First-principles data

When TmScB$_2$O$_6$ (R-3, #148) (temperature: 300) is calculated with HSE06 hybrid DFT, the lattice thermal conductivity along c at 300 K by the Boltzmann equation in HSE06 is 8.02 W/(m K).

We ran HSE06 hybrid DFT on Sn$_2$Mg$_2$AsP$_3$ (C2, #5) (temperature: 300) and found that its lattice thermal conductivity along c at 300 K by the Boltzmann equation in HSE06 is 15.05 W/(m K).

When CdCuAgSiSe$_4$ (I-4, #82) (temperature: 300) is calculated with HSE06 hybrid DFT, the lattice thermal conductivity along c at 300 K by the Boltzmann equation in HSE06 is 1.32 W/(m K).

We ran HSE06 hybrid DFT on FeB$_2$ (iron diboride) (Pnma, #62) (temperature: 300) and found that its lattice thermal conductivity along c at 300 K by the Boltzmann equation in HSE06 is 52.63 W/(m K).

We ran HSE06 hybrid DFT on Mg2CdSe3 (Cmc21) (temperature: 300) and found that its lattice thermal conductivity along c at 300 K by the Boltzmann equation in HSE06 is 7.18 W/(m K).

When Zn$_4$KSbO$_7$ (P6$_3$mc, #186) (temperature: 300) is calculated with HSE06 hybrid DFT, the lattice thermal conductivity along c at 300 K by the Boltzmann equation in HSE06 is 5.40 W/(m K).

When Hf$_2$Se$_3$S$_3$ (Pm, #6) (temperature: 300) is calculated with HSE06+D3, the lattice thermal conductivity along c at 300 K by the Boltzmann equation in HSE06 is 1.68 W/(m K).

When Cd$_2$MgTe$_3$ (Imm2, #44) (temperature: 300, grain: 20) is calculated with HSE06 hybrid DFT, the lattice thermal conductivity along c at 300 K by the Boltzmann equation in HSE06 is 5.46 W/(m K).

We ran HSE06 hybrid DFT on WRh$_2$O$_6$ (P4$_2$/mnm, #136) (temperature: 300) and found that its lattice thermal conductivity along c at 300 K by the Boltzmann equation in HSE06 is 16.20 W/(m K).

We ran HSE06 hybrid DFT on Ga$_4$CaO$_7$ (C2/c, #15) (temperature: 300) and found that its lattice thermal conductivity along c at 300 K by the Boltzmann equation in HSE06 is 10.68 W/(m K).

We ran HSE06 hybrid DFT on TiGe$_2$O$_6$ (C2/c, #15) (temperature: 300) and found that its lattice thermal conductivity along c at 300 K by the Boltzmann equation in HSE06 is 6.00 W/(m K).

We ran HSE06 hybrid DFT on theta-aluminum oxide (temperature: 300) and found that its lattice thermal conductivity along c at 300 K by the Boltzmann equation in HSE06 is 33.74 W/(m K). As measured, Al2O3 (phase not stated) has a thermal conductivity of 0.35 W/(cm K) (along c, 298 K).

When InGeSe (R-3m, #166) (temperature: 300) is calculated with HSE06+D3, the lattice thermal conductivity along c at 300 K by the Boltzmann equation in HSE06 is 2.73 W/(m K).

We ran HSE06 hybrid DFT on Lu2S3 (R-3c) (temperature: 300) and found that its lattice thermal conductivity along c at 300 K by the Boltzmann equation in HSE06 is 7.31 W/(m K).

When brownmillerite-type dicalcium aluminate (temperature: 300) is calculated with HSE06 hybrid DFT, the lattice thermal conductivity along c at 300 K by the Boltzmann equation in HSE06 is 5.62 W/(m K).

When AlSb (aluminum antimonide) (temperature: 300) is calculated with HSE06 hybrid DFT, the lattice thermal conductivity along c at 300 K by the Boltzmann equation in HSE06 is 60.61 W/(m K). As measured, AlSb (F-43m) has a thermal conductivity of 0.6 W/(cm K) (298 K, lattice part).

When SnZrO$_4$ (Cmmm, #65) (temperature: 300) is calculated with HSE06 hybrid DFT, the lattice thermal conductivity along c at 300 K by the Boltzmann equation in HSE06 is 40.23 W/(m K).

We ran HSE06 hybrid DFT on SnSi3Te4 (R3m) (temperature: 300) and found that its lattice thermal conductivity along c at 300 K by the Boltzmann equation in HSE06 is 1.87 W/(m K).

We ran HSE06 hybrid DFT on alpha-zinc orthophosphate (C2/c, #15) (temperature: 300) and found that its lattice thermal conductivity along c at 300 K by the Boltzmann equation in HSE06 is 2.81 W/(m K).

We ran HSE06 hybrid DFT on Tb3AlS6 (Cmc21) (temperature: 300) and found that its lattice thermal conductivity along c at 300 K by the Boltzmann equation in HSE06 is 3.53 W/(m K).

We ran HSE06 hybrid DFT on stannite-type GaZn$_2$CuSe$_4$ (temperature: 300, grain: 1) and found that its lattice thermal conductivity along c at 300 K by the Boltzmann equation in HSE06 is 9.26 W/(m K).

We ran HSE06 hybrid DFT on AlGaAg$_2$O$_4$ (P-3m1, #164) (temperature: 300) and found that its lattice thermal conductivity along c at 300 K by the Boltzmann equation in HSE06 is 26.05 W/(m K).

We ran HSE06 hybrid DFT on Bi$_2$Mg$_2$Sr (P-3m1, #164) (temperature: 300) and found that its lattice thermal conductivity along c at 300 K by the Boltzmann equation in HSE06 is 4.51 W/(m K).

We ran HSE06 hybrid DFT on VCu$_3$Te$_3$Se (R3m, #160) (temperature: 300) and found that its lattice thermal conductivity along c at 300 K by the Boltzmann equation in HSE06 is 4.79 W/(m K).